Simulation summary

With OFR2, we obtain for gallium incorporated on the boron sublattice in trigonal Ca3Pd9B2Ge (space group #164) (sublattice concentration 1/4) an electronic DOS in a window of about ±0.4 eV centered on the Fermi energy of 0.326 states/eV per atom.
Calculations on scandium incorporated on the zirconium sublattice in cubic ZrNbV4 (space group #216) (sublattice concentration 1/4) with HSE06 yield an electronic DOS in a window of about ±0.4 eV centered on the Fermi energy of 1.286 states/eV per atom.
Calculations on MnFe3Co (space group I4mm) with LDA yield an electronic DOS in a window of about ±0.4 eV centered on the Fermi energy of 1.272 states/eV per atom, a spin polarization P close to the Fermi level of 2.48 % and a maximum spin magnetic moment on a single atom of 2.434 μ_B.
With PBEsol, we obtain for orthorhombic Co7PdMn4Ga4 (space group #71) (close dopant pair) an electronic DOS in a window of about ±0.4 eV centered on the Fermi energy of 0.593 states/eV per atom, a spin polarization P close to the Fermi level of 54.39 %, a net magnetic moment of the simulation cell (spin only) of 34.47 μ_B, a maximum spin magnetic moment on a single atom of 2.884 μ_B and a defect pairing energy (negative when pairing is favourable) of -0.142 eV.
With HSE06, we obtain for Sc substituting for Zr (13-fold site) in Co2Zr3Si4 (space group C2/m) (1 in 9) an electronic DOS in a window of about ±0.4 eV centered on the Fermi energy of 0.401 states/eV per atom.
With r2SCAN+D3(BJ)-ATM+SOC, we obtain for bismuth incorporated on the arsenic sublattice in hexagonal Hf4C2AsS (space group #187) (sublattice concentration 1/4) an electronic DOS in a window of about ±0.4 eV centered on the Fermi energy of 0.307 states/eV per atom.
Calculations on triclinic Ti8MoSi3C3 (space group #1) (close dopant pair) with r2SCAN yield an electronic DOS in a window of about ±0.4 eV centered on the Fermi energy of 0.510 states/eV per atom.
Calculations on triclinic Ba3FeC4 (space group #2) with WC yield an electronic DOS in a window of about ±0.4 eV centered on the Fermi energy of 0.508 states/eV per atom, a spin polarization P close to the Fermi level of -37.38 % and a maximum spin magnetic moment on a single atom of 1.577 μ_B.
Calculations on a neutral sulfur-on-selenium antisite defect (site 2 of 2) in monoclinic La4IrSe2S (space group #10) (32-atom host supercell) with BLYP yield an electronic DOS in a window of about ±0.4 eV centered on the Fermi energy of 0.711 states/eV per atom.
Calculations on MoSi2-type Ti2Pd (space group #139) with vdW-DF3-opt2 yield an electronic DOS in a window of about ±0.4 eV centered on the Fermi energy of 0.791 states/eV per atom.
Calculations on tetragonal Hf2Pd9Bi (space group #123) with HSE06 yield an electronic DOS in a window of about ±0.4 eV centered on the Fermi energy of 0.277 states/eV per atom.
With r2SCAN, we obtain for a neutral hafnium-on-aluminum antisite defect (next to 3 Al, 8 Co and 3 Hf) in trigonal HfCo3Al2 (space group #164) (36-atom host supercell) an electronic DOS in a window of about ±0.4 eV centered on the Fermi energy of 0.402 states/eV per atom, a spin polarization P close to the Fermi level of 46.83 %, a net magnetic moment of the simulation cell (spin only) of 7.306 μ_B and a maximum spin magnetic moment on a single atom of 0.905 μ_B.
With PBEsol, we obtain for oxygen incorporated on the boron sublattice in hexagonal AlB2 (aluminium diboride) (space group #191) (3.12% O-doped) an electronic DOS in a window of about ±0.4 eV centered on the Fermi energy of 0.139 states/eV per atom.
With PBEsol, we obtain for rhombohedral Pd2Se3 (space group #167) an electronic DOS in a window of about ±0.4 eV centered on the Fermi energy of 0.501 states/eV per atom.
Calculations on MgLa2Ni3Sb4 (space group P-4m2) with HSE12s yield an electronic DOS in a window of about ±0.4 eV centered on the Fermi energy of 0.271 states/eV per atom.
Calculations on tetragonal ZrMoAl6 (space group #123) with r2SCAN-L yield an electronic DOS in a window of about ±0.4 eV centered on the Fermi energy of 0.364 states/eV per atom.
Calculations on tin incorporated on the gallium sublattice (site 2 of 2) in tetragonal Sr5Ga2Bi (space group #140) (12.5% Sn-doped) with r2SCAN yield an electronic DOS in a window of about ±0.4 eV centered on the Fermi energy of 0.747 states/eV per atom.
With HISS, we obtain for orthorhombic Y5Ge6 (space group #65) an electronic DOS in a window of about ±0.4 eV centered on the Fermi energy of 0.337 states/eV per atom.
With r2SCAN+SOC, we obtain for orthorhombic Pd2Au5Ag (space group #55) an electronic DOS in a window of about ±0.4 eV centered on the Fermi energy of 0.332 states/eV per atom.
With rVV10, we obtain for trigonal Ni2SeS3 (space group #164) an electronic DOS in a window of about ±0.4 eV centered on the Fermi energy of 0.460 states/eV per atom, a Hill shear modulus of 29.31 GPa, an E_Hill of 76.15 GPa, an elastic constant C11 of 172.6 GPa, an elastic constant C12 of 57.49 GPa and an elastic constant C13 of 36.01 GPa.
Calculations on neutral carbon in an interstitial position in cubic Sc2AgGa (space group #225) (32-atom host supercell) with r2SCAN yield an electronic DOS in a window of about ±0.4 eV centered on the Fermi energy of 0.637 states/eV per atom.
Calculations on tetragonal Ca2Cu3AlGe4 (space group #115) with r2SCAN yield an electronic DOS in a window of about ±0.4 eV centered on the Fermi energy of 0.255 states/eV per atom.
Calculations on a neutral vacant platinum site in monoclinic VPtS4 (space group #12) (36-atom host supercell) with r2SCAN yield an electronic DOS in a window of about ±0.4 eV centered on the Fermi energy of 0.249 states/eV per atom, a spin polarization P close to the Fermi level of 50.77 %, a net magnetic moment of the simulation cell (spin only) of 5.999 μ_B and a maximum spin magnetic moment on a single atom of 1.497 μ_B.
Calculations on cadmium incorporated on the titanium sublattice in tetragonal Ba3Ti2O6 (space group #139) (sublattice concentration 1/6) with r2SCAN+SOC (remark: doubtful: the average over energy may be far from the value at the Fermi level itself, and can even change the other way) yield an electronic DOS in a window of about ±0.4 eV centered on the Fermi energy of 0.228 states/eV per atom.